Calculated properties

1. SrMgCdAs2O8 (R3): WC (remark: doubtful: it includes the strain energy of another functional's geometry) energy of mixing from SrMg2As2O8 and SrCd2As2O8 in the R-3 structure 17.89 meV/atom